Computed values

We ran r2SCAN+rVV10 on AuLuS2 (space group #166) and found that its formation energy is -1.43 eV per atom.